Compound & Symmetry & System & Functional & Calculated bandgap energy [eV] \\
\hline
CsKSn$_{2}$I$_{6}$ & P4/mmm & 1/1 SL & LAK & 0.7 \\
NbVO$_{4}$ & Pmn2$_{1}$ & 2/2 SL & DFT (PBE) & 0.0 \\
Ni2Pd2SeSTe2 & P3m1 & 2:2 superlattice & WC & 0.0 \\
InGaSbBi & R3m & 4 + 4 superlattice & HSE06 hybrid DFT & 0.0 \\